First-principles data

1. hafnium zirconium sulfide (HfZr2S6), nanosheet: PBEsol ionization potential 6.36 eV
2. gallium aluminum selenide (GaAlSe3), tin replacing gallium in a sheet, sublattice concentration 1/6: HSE12s ionization potential 6.29 eV
3. MgPb2SSe2 in Imm2, (100) surface, 6.1 Å film: r²SCAN ionization potential 4.16 eV
4. cesium europium sulfide (CsEuS2) in R-3m, (11-20)-oriented surface, 4.1 Å thick: r²SCAN ionization potential 4.76 eV
5. Ga3BN3P in P3m1, (11-20) surface, 7.9 Å film: HISS ionization potential 5.73 eV
6. ordered Hg0.75Zn0.25Te (100) surface in I-42m, 6.4 Å thick: HSE06 (remark: doubtful: the cells may differ in a second way, such as a distortion that only some of them made, so their differences needn't come from the stated change) ionization potential 5.92 eV
7. lithium magnesium indium oxide (LiMgInO3) in Imm2, (010)-oriented surface, 8.6 Å thick: MGGAC ionization potential 5.82 eV
8. hafnium platinum sulfide (HfPt2S6) in R-3, nanosheet, 3 ML: rVV10 ionization potential 6.18 eV
9. B3 aluminium arsenide (110) surface, 16.1 Å thick: r²SCAN ionization potential 5.62 eV [experiment: AlAs (F-43m): ionisation energy 6 eV]
10. Hf3S2Se2Te2 in C2, nanosheet, 1 layer thick: mBEEF ionization potential 5.80 eV
11. Ga2AlPAs2 (010) surface in Imm2, 11.9 Å thick: HSE06 ionization potential 5.63 eV
12. indium chromium sulfide (InCrS3), nanosheet: LDA+U ionization potential 6.47 eV